Computed values

[DFT (PBEsol)] CuTi2Sb3 (111) [P-4m2, No. 115]: surface energy σ = 1.09 J/m^2
[r²SCAN+U] MnSc2O4 [Fd-3m] (remark: without scattering by spins): κL along a at 300 K (BTE, r2SCAN+U) = 18.00 W/(m·K), lattice thermal conductivity along the b axis at 300 K (BTE, r2SCAN+U) = 18.00 W/(m·K), phonon thermal conductivity in the c direction at 300 K from the BTE with r2SCAN+U force constants = 18.00 W/(m·K), phonon thermal conductivity κph in the direction where it is highest, from the Boltzmann equation with r2SCAN+U at 300 K = 18.00 W/(m·K), r2SCAN+U BTE mean phonon thermal conductivity at 300 K neglecting phonon-isotope scattering = 18.01 W/(m·K)
[HSE06 hybrid DFT] ZnCd2Se2S [Imm2, No. 44]: computed band gap Eg = 1.74 eV
[r²SCAN+rVV10] Cr3MoHf2 [R-3m, No. 166]: atomic volume = 15.6 Å³ per atom
[r2SCAN meta-GGA] Sc2YS4 [Cmmm, No. 65]: B0 = 72 GPa
[r2SCAN meta-GGA] Zr4HfN (100) [C2/c, No. 15]: electron work function = 3.66 eV
[HSE06 hybrid DFT] MgCaBaP2 [Cmc2_1, No. 36]: total magnetic moment per atom = 0.00 Bohr magnetons per atom
[r²SCAN+rVV10 with independent particles and HSE06's gap, at long wavelengths] InTeS [P2_1/c, No. 14]: Δn(ω→0) in the IPA = 0.458, independent-particle refractive index in the long-wavelength limit = 3.27
[r²SCAN+rVV10] Al2Ge2O7 [C2/c, No. 15]: total magnetic moment per atom = 0.00 Bohr magnetons per atom
[HSE06 hybrid DFT] V2O3F [Cmcm, No. 63]: cutoff MFP giving half of the total lattice thermal conductivity at 300 K by the BTE with the HSE06 hybrid functional = 49.3 nm, four-phonon scattering rate normalized to the total rate for heat-carrying phonons at 300 K (BTE at the HSE06 level) = 4.0 %, HSE06 isotope effect P = κ_pure/κ_nat − 1 on the lattice thermal conductivity at 300 K = 0.06 %
[r2SCAN meta-GGA] Nb3LaSr3O12 [R3, No. 146]: mass per unit volume = 5.71 g/cm^3, energy relative to competing phases = 5 meV per atom, cohesive energy of the solid = 6.58 eV/atom
[Boltzmann equation in r²SCAN] Cu2ZnSnS4 [Pc]: r2SCAN BTE coherent share of κ_lat at 300 K = 2.00 %, lattice thermal conductivity anisotropy ratio κ_max/κ_min at 300 K (BTE, r2SCAN) = 1.11, smallest principal value of the lattice thermal conductivity tensor at 300 K from the Boltzmann transport equation with r²SCAN = 8.00 W/(m·K), average phonon linewidth-to-frequency ratio at 300 K from the Boltzmann transport equation with r2SCAN = 2.24 %, directionally averaged lattice contribution to the thermal conductivity at 300 K (DFT, r2SCAN) = 8.37 W/(m·K) [measured: Cu2ZnSnS4 (I-4): thermal conductivity = 4.72 W/(m K) (300 K)]